DFT results

crystal & system & method & nearest-neighbor Br-Zn distance (charge state +1) [angstrom] & Br displacement from the ideal lattice site, charge state +1 [angstrom] \\
\hline
zinc blende ZnS & Br-for-S substitution (BrS) & DD-RSH-CAM & 2.58 & 0.00 \\